DFT results

We ran HSE06 hybrid DFT on Ca2Ir3Si in R-3m and found that its computed band gap is 0.00 eV.

We ran PET-OMat-S (machine-learned potential) on monoclinic Sc₂Ga₄AlInO₁₂ in C2, #5 (-2% uniaxial strain along [100]) and found that its volume is 11.7 Å³ per atom.